HSEsol predicts that Sc3InAl2N6 (space group Cm) (biaxially strained by +0.75% in the (001) plane) has a theoretical Eg (direct) of 2.269 eV.
rVV10 predicts that nevskite (BiSe) (space group P-3m1) (remark: doubtful: it includes the strain energy of another functional's geometry) has a formation energy of -0.3 eV atom⁻¹. In the lab, it shows a formation enthalpy of -46.1 kJ/mol (298.15 K).
HSE06@PBE gives a two-dimensional (2D) nanosheet of InGaSe2 (+4.8% equibiaxial in-plane strain) an ionization potential of 6.2 eV.
PBEsol predicts that orthorhombic magnesium metasilicate perovskite has an E − E(C2/m) of -55.05 meV atom⁻¹.
PBEsol predicts that MgCAg3 (space group Pm-3m) has a V/N of 16 A^3/atom.
PBE+D3(BJ) predicts that indium phosphide (InP) (space group R-3m) has a C33 of 140.1 GPa and a C44 of 24.84 GPa.
PBE gives HZO (HfZrO4) (space group P-4m2) (biaxially strained by -0.5% in the (001) plane) a V/N of 11 A^3/atom.
PET-OMAD-S (machine-learned potential) predicts that NbW2Ge3Si3 (space group I4mm) (biaxially strained by +2% in the (100) plane) has an E_strained − E_unstrained of 12.93 meV atom⁻¹ and an average of the two in-plane principal stresses (tension taken as positive) of 6.912 GPa.